Calculations on Ag3NbS2SeTe (#8) with M06-SX (remark: doubtful: it includes the strain energy of another functional's geometry) yield a formation energy referenced to the Cmm2 phases of Ag3NbS2Se2 and Ag3NbS2Te2 of -4.316 meV per atom.